- Si3H8(ads) → SiH3SiH2SiH2(ads) + H(ads) on Si-terminated NiSi2(111), CH2CHCH2-precovered at 5.2 nm⁻², 1.15 nm² surface supercell: optB88-vdW//rev-vdW-DF2 (remark: not checked against measurements; the surface itself rearranges; the layer has a lower arrangement that the search missed; the search may have missed a lower arrangement of the layer) ΔEr (each adsorbed species calculated separately) -0.06 eV
- orthorhombic germanium selenide, point defect Pd_Ge: DD-RSH-CAM (remark: less sure for a partly filled d or f shell) acceptor ionization energy (−1/0) 0.51 eV, (−1/0) defect level below the bottom of the conduction band 0.79 eV, (−2/−1) defect level above the top of the valence band 0.93 eV, (−2/−1) defect level below the bottom of the conduction band 0.37 eV
- HZO (HfZrO4) in Pc, no. 7, Ta_Hf–V_O, polar orthorhombic phase, Hf and Zr in alternate (001) planes, charge -1, on the O site with 2 Hf at 2.12 to 2.24 Å and 2 Zr at 2.15 to 2.26 Å, atom: Zr with 6 O at 2.06 to 2.27 Å, 2.1 Å from the defect: PBEsol ΔSCF on r2SCAN geometries (remark: such values missed their lab check, which had only other elements) ΔEB(Zr 3d) relative to the perfect crystal -1.70 eV
- oxalic-acid-induced cleavage of the Zn-O bond in the Zn(OH)(H2O)2-OGa(OH)2(H2O) cluster model of an In, Ga, Zn or Sn oxide (e.g. IGZO or ITO), in aqueous solution, 3 extra explicit H2O, [etchant] = 1 M, incoming ligand coordinates to the metal first: ωB97M-V/SMD//B3LYP-D4 (remark: this method missed its lab check; the metal has fewer neighbors than in many solids, so may react far more easily than its film; the metal may hold too few waters; ωB97M-V's barriers on metals are below measured ones; forms with a further bridge, which can be much lower, were left out) gas-phase electronic contribution to ΔG‡ at 25 °C 22.5 kJ/mol, continuum solvation component of the Gibbs free energy barrier at 25 °C -7.1 kJ/mol, zero-point correction to the Gibbs free energy barrier at 25 °C 8.6 kJ/mol, ΔH_therm contribution to ΔG‡(25 °C) -6.1 kJ/mol, entropic contribution (−TΔS‡) to the Gibbs free energy of activation at 25 °C 13.0 kJ/mol
- amorphous In-Ga oxide (In:Ga = 1:1), O atom (bonded to 3 In and 1 Ga; to 3 In without the defect; 2.46 Å from the defect) at interstitial H (charge -1; as H on metal; nearest metals Ga at 1.5 Å, Ga at 1.7 Å, Ga at 2.9 Å, In at 3.0 Å and In at 3.3 Å): HSE06 on r2SCAN geometries (remark: such values missed their lab check; a learned potential made the glass; usually not the lowest form at this charge) ¹⁷O C_Q 3.32 MHz
- h-boron nitride in P63/mmc, no. 194, Al_B–N_B, at the measured lattice, charge +2, atom: B with 3 N at 1.41 to 1.51 Å, 2.5 Å from the defect: r2SCAN ΔSCF (remark: such values missed their lab check, which had only other elements) ΔEB(B 1s) relative to the perfect crystal 2.48 eV, initial-state B 1s binding-energy shift with respect to the pristine crystal 2.64 eV, final-state term of the B 1s CLS (referenced to the defect-free bulk) -0.16 eV
- the aqueous equilibrium [Fe(C2H5O7P2)(H2O)4]⁻ ⇌ [Fe(C2H4O7P2)(H2O)4]²⁻ + H⁺, ligand, in any protonation state: 1-hydroxyethane-1,1-diphosphonate: ωB97M-V/SMD//B3LYP-D4 with no outer waters and a literature proton hydration energy (remark: this method missed its lab check; the method's mean absolute error on like measurements is 4.1 log units) −log₁₀ Ka (T = 25 °C) 9.0, standard free energy of reaction (ΔG°_r, 25 °C) 51.2 kJ/mol
- Ge at the coincidence interface of Cu(111) with N-terminated WC-type TaN(0001), substituting for Cu 0.8 Å from the interface plane, one solute atom per 0.66 nm², matched at 4:3 surface cells, rotated by 30°, TaN strained by -0.6% and -0.6%: r²SCAN (remark: not checked against measurements; an idealized interface, with no sites tried inside the TaN) ΔE_seg (bulk Cu substitutional reference, negative = exothermic segregation) 0.58 eV
- bare hexagonal La2O3(0001), ordered monolayer of the thiol C18H38S (R-SH → RS* + H*, R = octadecyl, H* on a surface anion), 4.99 molecules per nm², 2 per cell: rev-vdW-DF2 (remark: this kind of calculation missed its lab check; includes a rearrangement of the surface) monolayer height, measured from the uncoated surface's highest atom to the molecules' highest atom with H omitted 20.0 angstrom
- tungsten carbide (WC) in P-6m2, no. 187, interstitial boron (B_i) diffusion, via a kick-out step in which B replaces a lattice C atom: r2SCAN+rVV10 on rescaled r2SCAN geometries (remark: not checked against measurements; a lower path may have been missed) activation energy for migration in the (001) plane neglecting zero-point energy 4.56 eV, ZPE-corrected (001) in-plane migration barrier (ZPE from r2SCAN) 4.53 eV
- CaF2 in Fm-3m, Na on Ca's site next to interstitial F, in its lowest form at each charge: DD-r2SCAN (remark: the supercell may bias an open shell's anisotropy; not checked against measurements) minimum principal component of the elastic dipole tensor, charge state +1, Fermi level at the valence band maximum (positive for expansion) 7.4 eV, intermediate principal value of the elastic dipole tensor (positive = expansive) for charge state +1, Fermi level at the VBM 9.5 eV, maximum eigenvalue of the elastic dipole tensor Pij for q = +1 and EF = E_VBM (positive = expansive) 9.8 eV
- amorphous In-Zn-O with In:Zn = 1:3, O atom (bonded to 5 Zn at 1.96 to 2.21 Å), defect-free, melt-quenched sample 5: LAK on r2SCAN geometries (remark: such values missed their lab check; a learned potential made the glass) ¹⁷O C_Q 1.94 MHz
- a Si dangling bond (backed by two C and one O) near the interface of SiO2 on 3C-SiC(001), 0.8 Å into the 3C-SiC from interface 2: TASK (remark: one site in one model; one charge is only metastable; the same calculation in HSE06 failed its lab check) transition level above valence band of 3C-SiC (0/-1) 2.77 eV
- beta-silicon nitride, Mg_Si–O_i, charge -1, spin 1/2, about Cs symmetry, nucleus: Si with 4 N at 1.71 to 1.79 Å, 2.5 Å from the atom with the most spin, mean of 2 alike: r2SCAN on HSE06 geometries (remark: the isotropic part lacks core polarization) isotropic hyperfine constant a(²⁹Si) -1.79 MHz, silicon-29 dipolar hyperfine coupling constant (A∥ − A_iso)/2 -2.27 MHz
- MFM capacitor at 0 V (ferroelectric: tetragonal P4mm BaTiO3 (001), both electrodes: Pt (001)), 17 cation planes, terminated in BaO, fcc platinum electrodes lattice-matched to the film, ideally abrupt single domain, all top-interface outermost cations Pb-substituted, polarization directed away from the top interface, numbering from the interface P points away from: r2SCAN+rVV10 (remark: not checked against measurements) local cation–anion polar displacement normal to the interface at cation plane 1 0.31 angstrom, local cation–anion polar displacement normal to the interface at cation plane 2 0.08 angstrom, local cation–anion polar displacement normal to the interface at cation plane 3 0.18 angstrom, local cation–anion polar displacement normal to the interface at cation plane 4 0.15 angstrom, local cation–anion polar displacement normal to the interface at cation plane 5 0.15 angstrom, local cation–anion polar displacement normal to the interface at cation plane 6 0.15 angstrom
- bare monoclinic HfO2(001), Si atom (bonded to 4 Cl, and to 2 O of the surface) of intact adsorbed SiCl4, coverage 0.95 per nm²: r2SCAN ΔSCF on r2SCAN+rVV10 geometries (remark: not checked against measurements; the surface is metastable, as it has a lower form; at best metastable, as a reacted form is lower) Si 2p3/2 core-level shift with respect to Si bound to 4 Cl atoms in gaseous SiCl4 -2.19 eV, initial-state Si 2p3/2 chemical shift referenced to Si bonded to 4 Cl atoms in the free SiCl4 molecule -0.76 eV, final-state component ΔE_final of the Si 2p3/2 shift from Si bonded to 4 Cl in SiCl4 gas -1.43 eV
- bare α-quartz SiO2(0001), dangling bonds closed as Si–O–Si bridges, etch step (*O)SiF3 + HF(g) → *OH + SiF4(g) (HF breaking the last Si-O back bond; once the site has reacted with 3 HF), 1.44 nm² supercell: r2SCAN+rVV10 (remark: one edge is a state of the slab's back) E_HOMO − E_vac of the slab before reaction -8.59 eV, vacuum-referenced lowest unoccupied eigenvalue of the slab prior to the step -2.35 eV, slab HOMO energy vs. vacuum after reaction, with any gas-phase product removed -8.22 eV
- NH2/H-terminated GaN(10-10) (one NH2 on each surface Ga, one H on each surface N), band of the symmetric N-H stretch of weakly hydrogen-bonded NH2 bonded to Ga and Hf (one mode per cell) at the reacting site after the step N-H* + HfCl4 → N-HfCl3* + HCl, 1.0 nm² supercell: r2SCAN+rVV10 (remark: the product may have lower forms) average bond length for the stretching mode 1.021 angstrom, longitudinal interatomic force constant (Cartesian IFC) of the bond 39.1 eV/Å², H···N hydrogen-bond length 2.54 angstrom
- aqueous oxidation of the Si-H bond of SiH(NH2)2-H (a cluster model of hydrogen-rich nitride or polysilazane) by peracetic acid, extra explicit H2O: 3, etchant: 1 mol/L, reaction type: multistep oxidation: ωB97M-V/SMD//B3LYP-D4 (remark: this method missed its lab check; no saddle was found, so a constrained structure stands in for it; in ωB97M-V/SMD it lies below a neighboring minimum, so is no barrier from that side) Gibbs free energy of the first transition state (Si-O bond formation) relative to the separated reactants at 25 °C 27.5 kJ/mol
- bare Ag(100), recoil ejection of Ag from the surface, kick along the outward normal to the Ag atom, which has 8 Ag-Ag bonds to the surface and is outermost, 1.33 nm² cell at 0 K, one trajectory after a recoil of 3.781 eV: r2SCAN molecular dynamics normal translational energy En of Ag at time 204.38 fs 0.48 eV, normal translational energy En of Ag at time 264.38 fs 0.33 eV
- loss of one O atom from adsorbed N2O to the Ru(0001) surface, leaving N2* and O*, at a chlorine precoverage of 5.9 atoms per nm², 1.02 nm² surface supercell: harmonic transition-state theory on optB88-vdW//rev-vdW-DF2 (remark: the same calculation in rev-vdW-DF2 missed its lab check on clean surfaces' barriers; the saddle is mainly another motion than the bond's breaking) log10 of the forward rate constant in s⁻¹ at 200 °C 4.9, log10 of the forward rate constant in s⁻¹ at 300 °C 6.1, log10 of the forward rate constant in s⁻¹ at 400 °C 7.1, log10 of the reverse rate constant in s⁻¹ at 300 °C, per site at unit coverages -20.0, log10 γ (reaction probability per gas-phase collision with the surface, no blocking by the layer, 300 °C) -2.7
- inward transport of hydrogen atoms at the (100)-oriented molybdenum surface, weakest-bound atom of a 10.1 atoms/nm² H adlayer (8 per supercell), from its preferred adsorption site to its preferred subsurface site in the top 2.15 Å, others still adsorbed: BEEF-vdW on rescaled rev-vdW-DF2 geometries (remark: not checked against measurements; the saddle leads to a state with another adatom moved) ZPE-uncorrected overall barrier 0.91 eV
- As_In defect near the interface between HfO2 and In-terminated InAs(001), 6.7 Å into the InAs from interface 2, the lower cation-terminated (001) face of InAs against HfO2, at a site bonded to 4 As: TASK (remark: one site in one model; the same calculation in HSE06 missed its lab check) effective correlation energy U_eff at charge state +1 0.28 eV
- amorphous In-Ga-Zn-O (In:Ga:Zn = 2:3:1), In atom (neighbours O at 2.09, 2.14, 2.16, 2.21 and 2.47 Å; H at 1.96 Å; nearest metal Zn at 2.97 Å; 1.96 Å from the defect) at interstitial H (charge -1; as H on metal; nearest metals In at 2.0 Å, In at 2.0 Å, Ga at 2.6 Å, Zn at 3.2 Å and In at 3.3 Å): HSE06 ΔSCF on r2SCAN geometries (remark: not checked against measurements; a learned potential made the glass; usually not the lowest form at this charge; without the cell's charged background, about 0.2 eV higher per unit of positive charge) XPS chemical shift ΔEb of the In 3d level relative to its mean in the defect-free film -0.19 eV
- platinum dialuminide (PtAl2) in Fm-3m, no. 225, N_i–V_Al: PBEsol (remark: not checked against measurements; a lower pair with a displaced host atom isn't counted; only metastable, as the same atoms are lower as a pair) ΔEf relative to the most stable N site (Pt-rich limit set by E_f = 0 for a native defect) 2.36 eV, ΔEf relative to the most stable N site (Al-rich limit set by E_f = 0 for a native defect) 3.85 eV, formation energy relative to the most stable N site, at the midpoint of the chemical potential range 2.95 eV
- bare Al(111), reaction Cl* + SiH3* → SiH3Cl (ligand's removal by a reducing agent's fragment; following SiH3Cl → SiH3* + Cl*; the grafted Si is bonded to one Al of the surface), 1.10 nm² cell: transition-state theory on RPBE//r2SCAN+rVV10 (remark: not checked against measurements) base-10 logarithm of the barrier-crossing rate constant in s⁻¹ at 100 °C -3.6, base-10 logarithm of the barrier-crossing rate constant in s⁻¹ at 200 °C -0.4, base-10 logarithm of the barrier-crossing rate constant in s⁻¹ at 300 °C 1.8, base-10 logarithm of the barrier-crossing rate constant in s⁻¹ at 400 °C 3.3
- hydroxylated α-Al2O3(0001) termination with 15.3 μ-OH/nm², Ti atom (in Cl2Ti; bonded to 2 Cl, and to 3 O of the surface) of the adsorbed product of the step O-H* + O-TiCl3* → (O)2TiCl2* + HCl (earlier: TiCl4 binds at O-H and loses Cl as HCl), surface coverage 0.73 nm⁻²: r2SCAN+rVV10 (remark: the product may have lower forms) shortest Ti-Cl bond distance 2.34 angstrom, maximum Ti–Cl bond length 2.39 angstrom, height relative to the topmost heavy atom of the surface before adsorption 1.0 angstrom
- diffusion of the interstitial N along the coincidence interface of Al-terminated θ-CuAl2(001) with TiN(001), 1:4 surface unit cells, twist angle 0°, in-plane strain in TiN of 0.3% and 0.3%: RPBE (remark: the same calculation in r2SCAN missed its lab check; an idealized interface) migration barrier Em, [010] direction 1.63 eV, migration barrier Em, [-100] direction 1.63 eV, lowest activation energy for migration along the boundary minus that in the bulk 0.14 eV, migration barrier in the easiest direction minus the bulk's, plus the segregation energy 0.18 eV
- hydroxylated anatase TiO2(001), with 4.7 terminal OH per nm², reaction O-H* + Sn(NMe2)4 → O-Sn(NMe2)3* + HNMe2 (first ligand exchange), 1.28 nm² cell: ωB97M-V//r2SCAN+rVV10 (remark: r2SCAN+rVV10 missed its lab check on barriers; a barrierless path may exist; a higher saddle may lie on the way; the saddle covers only a later part of the step) Ea (relative to the path's starting point) 0.16 eV, ETS relative to separated reactants -1.47 eV
- amorphous In-Ga-Zn-O (In:Ga:Zn = 4:1:1), In atom (with a share of the trapped electrons; neighbours O at 2.06, 2.18 and 2.20 Å; nearest metal In at 2.79 Å; 2.01 Å from the defect) at an O vacancy (charge 0; the missing O was bonded to 4 In; nearest metals In at 2.0 Å, In at 2.1 Å, In at 2.5 Å, In at 2.7 Å and Ga at 3.4 Å): LAK on r2SCAN geometries (remark: such values missed their lab check, which had only other elements; a learned potential made the glass) C_Q(¹¹⁵In) -343 MHz, electric field gradient asymmetry parameter 0.44
- gaseous In2(C8H18As)2(Et)4 in the saturated vapor over solid In2(C8H18As)2(Et)4 (C8H18As has SMILES CC(C)(C)[As-]C(C)(C)C), crystalline molecular solid, P2/c symmetry, primitive-cell Z = 2: r2SCAN-D4//rev-vdW-DF2 (remark: the same calculation in rev-vdW-DF2 missed its lab check on differences between like compounds; melting and decomposition are ignored; this method overstates metal-organics' vapor pressures, on average over tenfold) mole fraction in the saturated vapor at a total pressure of 1 Torr 1
- product complex of the gas-phase protolysis Rh(Me-amd)(CO)2 + HBr → RhBr(CO)2 + HMe-amd, singlet; HMe-amd: N,N'-dimethylacetamidine, Me-amd: N,N'-dimethylacetamidinate: ωB97M-V//ωB97X-D3(BJ) (remark: not checked against measurements) H_rel (298 K, separated reactants as zero) -154.7 kJ/mol